{"formula": "GeC7", "sg": "P-43m", "case": "neutral C vacancy (next to 3 C and 1 Ge), 32-atom cell, Ge-rich", "xc": "DFT-LDA", "remark": "doubtful", "E_form [eV]": 0.24}
{"formula": "sudburyite (PdSb)", "sg": "P6₃/mmc, no. 194", "case": "Pb_{Sb}, site fraction 1/16", "xc": "PET-OMAD-S (machine-learned potential)", "substitution energy E_sub [eV]": 0.26}